r2SCAN meta-GGA predicts that the recoil ejection of H from the surface of HF-modified Si(100) (1.7 HF nm⁻² added to the bare p(2×2) buckled-dimer surface) (1.18 nm² slab at 0 K, H launched along the outward normal from 0.07 Å below the top atom, 1 bond to substrate Si) (remark: this method missed its lab check on differences between elements' cohesive energies) has an energy cost of removing a neutral hydrogen atom with all atomic positions fixed of 3.48 eV.